rev-vdW-DF2 predicts that Np4O4IBr3 [I4mm] (remark: doubtful) has a computed bandgap energy of 0.00 eV.

DFT (PBEsol) predicts that V_Mg× (site 1 of 3) in Mg₅Y₃ [Cmmm, orthorhombic] (Y-rich limit, 32-atom supercell) has a formation energy of 1.33 eV.

hybrid DFT (HSE06) predicts that MgCN2 [I-42d] has a computed largest energy gap near the Fermi level of 5.404 eV and a computed gap between the highest occupied and lowest unoccupied levels of 5.404 eV.

DFT (r2SCAN) gives V_Ag× (site 3 of 7) in Ag₁₄GaGe [Amm2, orthorhombic] (cell size N_atoms = 32) an electronic DOS in a window of about ±0.4 eV centered on the Fermi energy of 0.284 states/eV per atom.

PBEsol+D3 predicts that Sb_Se in a sheet of In₂S₂Se (doped with 25% antimony) (remark: doubtful) has a total magnetization of the cell of 0.383 μB and a maximum local spin moment of 0.068 μB.

HLE17 gives V_S× (site 4 of 4) in Ti₃S₄Se₂ [P3m1, trigonal] (cell size N_atoms = 36) an electronic DOS in a window of about ±0.4 eV centered on the Fermi energy of 0.489 states/eV per atom.

SevenNet-l3i5 (machine-learned potential) gives S_Se× (site 3 of 3) in W₃VS₅Se₃ [P3m1, trigonal] (36-site supercell, all Δμ = 0 relative to the elemental phases) (remark: doubtful: it includes the strain energy of another functional's geometry) a formation energy of -0.45 eV.

TM gives Si substituting for Nb in NbO [Pm-3m] (1 in 12) (remark: doubtful: it includes the strain energy of another functional's geometry) a ΔE_sub of 2.37 eV.

MACE-MPA-0 (machine-learned potential) predicts that WC-type HfS(11-20) surface (slab thickness = 10.1 Å) has a surface formation energy of 1.23 J/m².

DFT (PBEsol) predicts that V_Ti× (next to 1 Pd, 4 Rh and 9 Ti) in Ti₄RhPd [P4/mmm, tetragonal] (54-site supercell, all Δμ = 0 relative to the elemental phases) (remark: doubtful) has a formation energy of 3.35 eV.

PET-OMat-S (machine-learned potential) gives V_Ni× in Hf₂RhNiCu₂Al₂ [P-4m2, tetragonal] (32-site supercell, all Δμ = 0 relative to the elemental phases) a formation energy of 1.62 eV.

DFT (r2SCAN) predicts that Hf₂W₂C₃ [P-1, triclinic] has an atomic volume of 12.6 Å3/atom.

DFT (PBEsol) predicts that Nb_Hf (site 3 of 3) in Hf₃TiO₈ [Pm, monoclinic] (1 out of 12) has a total magnetization of the cell of 1 μB and a maximum local spin moment of 0.298 μB.

rVV10 gives PtTaNbTe₆ [Cm, monoclinic] a ΔH_f of -0.30 eV/atom.

LAK predicts that Sb_Bi in Cs₂AgBiBr₆ double perovskite (1 out of 4) (remark: doubtful: it includes the strain energy of another functional's geometry) has a ΔE_sub of 0.59 eV.

AM05 predicts that CoPdNi₄(11-20) surface [P3m1, trigonal] (slab thickness = 6.3 Å) (remark: doubtful: it includes the strain energy of another functional's geometry) has a surface formation energy of 2.70 J/m².

r²SCAN0 gives Mg_Hg in HgZn₂S₂Se [P3m1, trigonal] (1 out of 4) a computed largest energy gap near the Fermi level of 2.916 eV and a computed gap between the highest occupied and lowest unoccupied levels of 2.916 eV.

hybrid DFT (HSE06) predicts that a neutral Ir vacancy (next to 12 Ir) in ZrIr7 [Fm-3m] (32-atom cell, Ir-rich) (remark: doubtful: it includes the strain energy of another functional's geometry) has a formation energy of 3.04 eV.

GW (G₀W₀@PBE) predicts that SnZnS₂ [Cm, monoclinic] has a computed bandgap energy of 2.38 eV.

PET-OMAD-S (machine-learned potential) predicts that Sr₂CaAg₃(10-10) surface [P-3m1, trigonal] (slab thickness = 9.3 Å) has a surface formation energy of 0.57 J/m².

vdW-DF2 predicts that CoPt₈(100) surface [I4/mmm, tetragonal] (slab thickness = 8.2 Å) (remark: doubtful: it includes the strain energy of another functional's geometry) has a surface formation energy of 1.27 J/m².

r²SCAN+rVV10 predicts that MnFe₂PtNi₄ [Amm2, orthorhombic] has an electronic DOS in a window of about ±0.4 eV centered on the Fermi energy of 0.576 states/eV per atom, a spin polarisation near the Fermi level of -52.89 %, a maximum local spin moment of 3.704 μB and an excess enthalpy over a mechanical mixture of Cmmm Mn₃PtNi₄ and Cmmm Fe₃PtNi₄ of 12.17 meV per atom.

hybrid DFT (HSE06) gives Cu_Mg (site 2 of 2) in Mg₆CdZnO₈ [Cmmm, orthorhombic] (1 out of 12) a ΔE_sub of 4.51 eV.

optPBE-vdW predicts that ZrPtGe(11-20) surface [P6₃mc, hexagonal] (slab thickness = 4.3 Å) has an electronic DOS in a window of about ±0.2 eV centered on the Fermi energy of 0.523 states/eV per atom.

hybrid DFT (HSE06) predicts that Sn substituting for Re in ReSTe [F-43m] (1 in 16) (remark: doubtful: the moment doesn't fit the electron count, so bands are partly filled on this k-mesh) has a computed largest energy gap near the Fermi level of 0.356 eV, a computed gap between the highest occupied and lowest unoccupied levels of 0.000 eV, a total magnetization of the cell of 1.75 μB and a maximum local spin moment of 0.482 μB.

PET-MAD-S 1.6 (machine-learned potential) gives Nb₂RuSi₂(100) surface [P4/mbm, tetragonal] (slab thickness = 6.1 Å) a surface formation energy of 2.69 J/m².

vdW-DF-cx gives Si_C (next to 3 Nb and 2 Ta) in TaNbC₂ [P-6m2, hexagonal] (1 out of 16) (remark: doubtful: it includes the strain energy of another functional's geometry) a ΔE_sub of 3.17 eV.

DFT (r2SCAN) predicts that Ag_Mg in Mg₂Rh₅ZnB₂ [P4/mbm, tetragonal] (1 out of 8) has a ΔE_sub of 1.90 eV.

hybrid DFT (HSE06) predicts that the (100) surface of Y2GaSi2 [Immm] (4.0 Å film) has an electronic DOS in a window of about ±0.2 eV centered on the Fermi energy of 0.483 states/eV per atom.

PET-OMAD-S (machine-learned potential) gives Ti₄SiCN [Cmc2₁, orthorhombic] a bulk modulus K of 182 GPa.

DFT (PBEsol) predicts that Na2Li2CaBi2 [R-3m] has an arithmetic mean of the Voigt and Reuss shear moduli of 18.90 GPa, a VRH Young's modulus of 45.64 GPa, a C11 of 57.44 GPa and a C12 of 11.62 GPa.

r²SCAN+D3(BJ) gives Li₂H₆S₃O [Cm, monoclinic] a ΔH_f of -0.70 eV/atom.